DFT results

Formula	Space group	Theory	Average volume per atom [Å3/atom]
HgZnSeS	R3m	r2SCAN+rVV10	23.9